CsAcSe<sub>2</sub> (space group P6<sub>3</sub>/mmc) (with the lattice vectors of CsAcTe<sub>2</sub>) was studied in HSE06 hybrid DFT, where its theoretical E<sub>gap</sub> equals 3.0 eV. InGa2Al2P5 (space group I-4m2) was studied in HSE06 hybrid DFT, where its theoretical E<sub>gap</sub> equals 2.1 eV.